Computed values

With MS0, we obtain for CsRb2Au3Sb2 [R-3m] a directionally averaged hole effective mass (harmonic mean) of 0.469 m0.
With DFT-PBEsol, we obtain for BGa3P3Sb [Amm2, orthorhombic] a directionally averaged hole effective mass (harmonic mean) of 0.206 m0, an isotropic shear modulus μ (Hill approximation) of 56.54 GPa, a Young's modulus (Voigt–Reuss–Hill average) of 139.3 GPa, a Poisson's ratio (Voigt–Reuss–Hill average) of 0.232 and a Vickers hardness HV from an empirical formula of 8.538 GPa.